DFT results

RPBE//rev-vdW-DF2 predicts that the reaction Ru(C6H6)(chd)* → Ru(cyclo[CCHCHCHCHCH])(chd)* + H* on Ru(10-11) (chd: 1,3-cyclohexadiene) has an activation barrier from the adsorbed reactant of 0.90 eV and an energy of the transition state relative to the gas-phase reactant of 0.76 eV.

RPBE//rev-vdW-DF2 gives dissociation of adsorbed BHOC(CH₃)(CHC(CH₃)(O)) into adsorbed BOC(CH₃)(CHC(CH₃)(O)) and an adsorbed H atom on the (321) surface of Mo an activation barrier from the adsorbed reactant of 0.21 eV.